We ran PBEsol+DMFT on Ba2CrTaSO5 (I4mm) (remark: not the ground state) and found that its max. long-lived d moment (PM state) is 2.963 μ_B and its largest unscreened (instantaneous) d-shell local moment is 3.118 μ_B.
When Ti3Zn2In (P4/mmm) is calculated with PBEsol+DMFT, the max. long-lived d moment (PM state) is 0.476 μ_B, the largest unscreened (instantaneous) d-shell local moment is 1.775 μ_B and the quasi-particle mass in units of the bare band mass is 1.511.
When TiPt4Al (Cmmm) (+3% (001) biaxial strain) is calculated with PBEsol+DMFT, the max. long-lived d moment (PM state) is 0.103 μ_B, the largest unscreened (instantaneous) d-shell local moment is 1.532 μ_B and the quasi-particle mass in units of the bare band mass is 1.044.
We ran PBEsol+DMFT on Zr2TiAu (P4/mmm) and found that its max. long-lived d moment (PM state) is 0.111 μ_B, its largest unscreened (instantaneous) d-shell local moment is 1.639 μ_B and its quasi-particle mass in units of the bare band mass is 1.044.
When LiNbO3-type MgTiO3 (R3c) (-1% biaxial strain in the (10-10) plane) is calculated with PBEsol+DMFT, the max. long-lived d moment (PM state) is 0.000 μ_B and the largest unscreened (instantaneous) d-shell local moment is 1.171 μ_B.
When LaMnFeSi2 (I-4m2) is calculated with PBEsol+DMFT, the max. long-lived d moment (PM state) is 2.954 μ_B and the largest unscreened (instantaneous) d-shell local moment is 3.257 μ_B.
We ran PBEsol+DMFT on AuNiAgIn (F222) and found that its max. long-lived d moment (PM state) is 0.150 μ_B, its largest unscreened (instantaneous) d-shell local moment is 0.959 μ_B and its quasi-particle mass in units of the bare band mass is 1.427.
We ran PBEsol+DMFT on VFe (Pm-3m) and found that its max. long-lived d moment (PM state) is 0.945 μ_B, its largest unscreened (instantaneous) d-shell local moment is 1.940 μ_B and its quasi-particle mass in units of the bare band mass is 2.221.
When HfV3O8 (Immm) is calculated with PBEsol+DMFT, the max. long-lived d moment (PM state) is 0.986 μ_B and the largest unscreened (instantaneous) d-shell local moment is 1.557 μ_B.
We ran PBEsol+DMFT on Sc3Pd2Mg (P4/mmm) and found that its max. long-lived d moment (PM state) is 0.015 μ_B, its largest unscreened (instantaneous) d-shell local moment is 0.747 μ_B and its quasi-particle mass in units of the bare band mass is 1.004.
When rhombohedral lanthanum orthoferrite (at 5 GPa) is calculated with PBEsol+DMFT, the max. long-lived d moment (PM state) is 4.604 μ_B and the largest unscreened (instantaneous) d-shell local moment is 4.639 μ_B.
When Sc2MnAuC (P4/mmm) (at 2 GPa) is calculated with PBEsol+DMFT (remark: not the ground state), the max. long-lived d moment (PM state) is 2.643 μ_B and the largest unscreened (instantaneous) d-shell local moment is 3.032 μ_B.